When MgMoN2 in P63/mmc is calculated with LDA, the computed band gap is 0.76 eV. When CaPbCdO2I2 in Cm is calculated with MACE-MPA-0+D3(BJ) (machine-learned potential), the incompressibility is 34 GPa. We ran r2SCAN on HgMg$_{3}$Se$_{3}$Te in P3m1 ((11$\bar{2}$0) in-plane biaxial strain of -2.4%) (remark: without LO-TO splitting) and found that its ω$_{max}$(Γ) is 296 cm^-1. When ScGaAl$_{2}$N$_{4}$ in P$\bar{4}$2m is calculated with DD-r²SCANH, the computed band gap is 4.77 eV. We ran PET-OMat-S (machine-learned potential) on Rh$_{3}$ZnGa$_{2}$ in P4/mmm and found that its min. optical phonon freq. at Γ (imag. as negative) is 85.70 cm^-1. When K$_{2}$HfWO$_{6}$ in Fm$\bar{3}$m is calculated with PET-MAD-S 1.6 (machine-learned potential), the min. optical phonon freq. at Γ (imag. as negative) is 124.1 cm^-1, the mean κ$_{lat}$ (T = 300 K) is 10.40 W m⁻¹ K⁻¹ and the average κ$_{L}$ at 300 K (isotopically pure) is 10.49 W m⁻¹ K⁻¹. When SrAuPtSi$_{2}$ in I$\bar{4}$m2 (lattice parameters set to SrAuCuSi$_{2}$ values) is calculated with HSE12s+SOC, the mean density of states in a window of roughly ±0.2 eV centred on E$_{F}$ is 0.382 states/eV per atom. We ran HSE06 on Fe$_{3}$PtNi$_{2}$ in Cmmm and found that its computed band gap is 0.00 eV.